Calculated properties

r²SCAN on r²SCAN+rVV10 geometries gives the reaction Al-N + NH3 → Al-NH2 + H-N of one molecule with one Al-N bond in AlN with an amorphous structure (at one 2.06 Å bond picked for a low transition state, with the attacked Al bonded to 5 N, and the leaving N to 4 Al at angles of 99°, 116° and 137° to the bond) (remark: barely checked against measurements; a learned potential made the glass; other bonds change too; probably about 0.2 eV too low, to judge by coupled cluster on molecules; the search is unsure in glasses with a metal; includes the molecule's move from another atom, where it may react more easily; next to no barrier is left with zero-point energy) a ΔE‡ relative to the molecule's lowest minimum beside the bond of 0.04 eV. RPBE//r²SCAN+rVV10 gives the reaction O-H* + GaEt3 → O-GaEt2* + C2H6 (first ligand exchange) on hydroxyl-covered α-Al₂O₃(0001) surface bearing 15.3 bridging OH groups nm⁻² (1.37 nm² cell) (remark: r2SCAN+rVV10 missed its lab check on barriers; a higher saddle may lie on the way; a lower path may exist) a surface reaction barrier from the adsorbed reactant, E_act of 1.38 eV, a ΔE_TS with reactants at infinite separation as reference of 1.79 eV, a reverse activation energy from the adsorbed products of 2.16 eV and an overall activation energy, largest rise from any state to a later one, with desorption included of 1.79 eV.